Simulation summary

- reaction Rh(cod)(Cp)* → Rh(cyclo[CCHCHCHCH])(cod)* + H* on Rh(211) precovered with 7.9 NH per nm², 1.78 nm² cell, cod: 1,5-cyclooctadiene: optB88-vdW//rev-vdW-DF2 (remark: the same calculation in rev-vdW-DF2 missed its lab check on clean surfaces' barriers) barrier height from the adsorbed reactant to the transition state 1.02 eV, transition-state level on the energy profile, with the gas-phase reactant as zero -0.22 eV
- NiSi2 [Fm-3m], interstitial Pt: PBEsol on r²SCAN geometries (remark: not checked against measurements; it pushes an atom of Ni off its site) E_sol(Pt) vs. bulk Pt 0.78 eV